Computed values

## OH-terminated α-cristobalite SiO2(101) with 4.9 single Si-OH groups per nm², band of the torsion of OH bonded to Hf (one mode per cell) at the reacting site before the step Hf-O-H* + Hf(NMe2)4 → Hf-O-Hf(NMe2)3* + HNMe2 (earlier: HfCl4 binds at O-H and loses Cl as HCl, then H2O replaces the grafted group's Cl with OH, releasing HCl (three times)), cell covering 1.6 square nanometres
rev-vdW-DF2 results
remark: not checked against measurements; less sure, as it couples to atoms that were held
per-cell infrared absorption intensity for light polarized normal to the surface: 18 km/mol